Computed values

1. beta-Ni$_3$Sb [Fm$\bar{3}$m, no. 225]: r2SCAN electronic density of states near the Fermi level (within about 0.2 eV) 0.654 states/eV per atom, ⟨v$_F$⟩ 5.291 10⁵ m/s
2. ZrHf [P$\bar{6}$m2, no. 187], -3% biaxial strain in the (0001) plane: LDA electronic density of states near the Fermi level (within about 0.2 eV) 0.980 states/eV per atom